DFT results

## Ti2Si (space group Immm)
PBEsol+SOC results
remark: doubtful: it includes the strain energy of another functional's geometry
formation energy per atom: -0.6 eV atom⁻¹

## MnZrF₆ (space group R-3, no. 148)
DFT (r2SCAN) results
formation energy per atom: -3.6 eV atom⁻¹

## YPt₃P (space group P4mm, no. 99)
HSEsol results
bulk modulus B_0: 198 GPa

## Al₂SeSTe (space group Cc, no. 9)
hybrid DFT (HSE06) results
calculated VBM–CBM gap: 3.4 eV

## Pd₄CuIn₃ (space group P4/mmm, no. 123), on the lattice of Pd4CuAl3
WC results
electronic density of states near the Fermi level (within about 0.2 eV): 0.307 states/eV per atom

## Na2InYI6 (space group R3)
hybrid DFT (HSE06) results
minimum optical phonon frequency ω_min at the Γ point (imaginary modes negative): 30.81 cm⁻¹

## Mg2Al3GaO8 (space group Cm)
DFT (r2SCAN) results
formation energy per atom: -2.9 eV atom⁻¹

## BaCa₂Br₆ (space group P-31m, no. 162), +2.4% uniaxial strain along [0001]
hybrid DFT (HSE06) results
mean transverse strain ε_trans: -0.760 %

## InGa₄P₃As₂ (space group Imm2, no. 44)
DFT-PBEsol results
m_e*: 0.06 m0

## Ca₂AsPS₆ (space group R3, no. 146), +1% biaxial strain in the (0001) plane
HSE06+D3 results
calculated lowest direct bandgap: 3.538 eV
E_strain: 1.060 meV atom⁻¹
average in-plane stress (tensile positive): 0.766 GPa

## ZnY2ScC (space group P4/mmm)
hybrid DFT (HSE06) results
volume: 22 Å³/atom

## PtPd (space group I4₁/amd, no. 141)
hybrid DFT (HSE06) results
electronic density of states near the Fermi level (within about 0.2 eV): 1.297 states/eV per atom
mean carrier speed at the Fermi energy: 3.369 10⁵ m/s